Computed values

DFT (r2SCAN) run on interstitial Ni in amorphous LaAlO3, q = 0, mean over supercells (remark: a learned potential made the glass) finished: Bader charge of Ni (at the transition state of migration) = 0.32 e, net spin moment (at the transition state of migration) = 0.0 μB, distance from Ni to its nearest atom (at the transition state of migration) = 1.92 Å, strain energy of the glass (at the transition state of migration) = 0.86 eV
DFT (r2SCAN) run on an extra Ni atom in amorphous SiO2 of low density, charge -1, mean over cells' lowest sites (remark: the glass is a bond-switching model) finished: Bader charge of Ni = 0.18 e, net spin moment = 1 μB
DFT (r2SCAN) run on HfB2 (P6/mmm), Ni on Hf's site finished: Bader charge of Ni = 0.25 e, magnetic moment of Ni = 0 μB, relaxation volume = -1.3 Å³, shortest Ni-B distance = 2.11 Å
DFT (r2SCAN) run on interstitial Ni in amorphous GeO2, q = 0, average of the lowest-energy sites of the cells (remark: a learned potential made the glass) finished: Bader charge of Ni = 1.33 e, net spin moment = 2 μB